First-principles data

r2SCAN gives Cu3TaSe2S2 [Cmm2] a computed least direct gap with spin-orbit coupling of 2.31 eV.